PBE+D3(BJ) run on PbSnSb2 [R3m, No. 160] finished: density = 5.906 g/cm³, mean distance to the nearest neighbour = 2.863 Å, lattice constant a = 4.437 Å, lattice constant c = 28.17 Å, mean distance from the Sb site to its first shell of neighbours = 2.904 Å
mBJ run on NaLiNb2O6 [R3, No. 146] finished: calculated band gap = 3.91 eV
r2SCAN run on PbZnSSe [P4/mmm, No. 123], P = 2 GPa finished: volume = 22.4 Å³ per atom
r2SCAN run on Ti2PtPdSi4 [Pm, No. 6], ε_[010] = -1%, uniaxial finished: volume = 14.7 Å³ per atom
PBEsol run on ZrHfN2 [P4/mmm, No. 123] finished: volume = 11.6 Å³ per atom
PBE run on Cu4In3Sn [Pmm2, No. 25], ε_[100] = +1%, uniaxial finished: density of states within about 0.2 eV of the Fermi level = 0.339 states/eV per atom, energy relative to the unstrained cell = 0.290 meV/atom, uniaxial stress, positive in tension = 0.546 GPa
PBEsol run on Na2Ni2CS [P4mm, No. 99], -1% (001) biaxial strain finished: volume = 17.0 Å³ per atom
rVV10 run on WS2 [P63/mmc], on the lattice of WSe2 finished: lowest optical phonon at the zone centre (negative if imaginary) = 12.67 cm⁻¹
PBE run on NaMgSb [P4/nmm, No. 129], -1.2% (001) biaxial strain (remark: doubtful) finished: mean electronic relative permittivity = 9.486, long-wavelength refractive index (mean over directions) = 3.080
PBE+D3(BJ) run on PbSiCl6 [C2], +1.2% uniaxial strain along [100] finished: lattice constant a = 6.765 Å, lattice constant b = 11.90 Å, lattice constant c = 6.094 Å, density = 3.302 g/cm³, mean distance to the nearest neighbour = 2.312 Å, shortest distance from Cl to its first shell of neighbours = 2.213 Å
SevenNet-l3i5 (machine-learned potential) run on Co3SeSn2S [R3m, No. 160] finished: elastic constant C44 = 20.03 GPa
LDA run on MgZnSe2 [R3m, No. 160] finished: calculated smallest direct gap = 1.743 eV
PET-OMat-S (machine-learned potential) run on delta′-niobium(III) nitride, -0.5% (0001) biaxial strain (remark: without LO-TO splitting) finished: highest zone-center phonon frequency = 646 cm⁻¹
PBE run on PdNiGeSi [Pmn21, No. 31], -0.5% (100) biaxial strain finished: volume = 14.4 Å³ per atom
r²SCAN+SOC run on Cd4S3Se [P3m1, No. 156] finished: volume = 26.2 Å³ per atom
PBEsol run on LiNi [Pm-3m, No. 221] (remark: doubtful) finished: volume = 10.9 Å³ per atom